{"formula": "BaCrNiAs2 (barium chromium nickel arsenide)", "sg": "I-4m2, #119", "xc": "DFT-r2SCAN", "remark": "doubtful", "density of states within about 0.4 eV of the Fermi level [states/eV per atom]": 0.378, "spin polarisation near the Fermi level [%]": 78.70, "largest spin moment on one atom [μB]": 2.839}
{"formula": "Sc4AuCuAgCd", "sg": "R-3m, #166", "case": "superlattice with a 2 + 2 repeat", "xc": "optPBE-vdW", "density of states within about 0.4 eV of the Fermi level [states/eV per atom]": 0.976}
{"formula": "ZrTaC2 (zirconium tantalum carbide)", "sg": "R-3m, #166", "case": "superlattice with a 2 + 2 repeat", "xc": "DFT-PBEsol", "density of states within about 0.4 eV of the Fermi level [states/eV per atom]": 0.265, "shear modulus (Hill average) [GPa]": 207.3, "Young's modulus (Hill average) [GPa]": 501.3, "Poisson's ratio (Hill average)": 0.209, "longitudinal speed of sound in a polycrystal [km/s]": 7.346, "transverse speed of sound in a polycrystal [km/s]": 4.454}
{"formula": "Mo-Fe-Co-Ir compound Mo2FeCoIr4", "sg": "Pmmm, #47", "case": "superlattice with a 1 + 1 repeat", "xc": "optPBE-vdW", "density of states within about 0.4 eV of the Fermi level [states/eV per atom]": 0.951}
{"formula": "Ti-Rh-Cu-Ni compound TiRhCu2Ni2", "sg": "P-4m2, #115", "case": "superlattice with a 2 + 2 repeat", "xc": "DFT-PBEsol", "remark": "doubtful: the average over energy may be far from the value at the Fermi level itself, and can even change the other way", "density of states within about 0.4 eV of the Fermi level [states/eV per atom]": 0.899}
{"formula": "BaCa2Zn2CdIn", "sg": "R-3m, #166", "case": "superlattice with a 2 + 2 repeat", "xc": "DFT-HSE06", "density of states within about 0.4 eV of the Fermi level [states/eV per atom]": 0.516}
{"formula": "Co2Ni2In2BiSb", "sg": "Pm, #6", "case": "superlattice with a 1 + 1 repeat", "xc": "WC", "density of states within about 0.4 eV of the Fermi level [states/eV per atom]": 0.767}
{"formula": "Zr6Ga2CN", "sg": "C2/m, #12", "case": "superlattice with a 1 + 1 repeat", "xc": "WC", "density of states within about 0.4 eV of the Fermi level [states/eV per atom]": 0.649}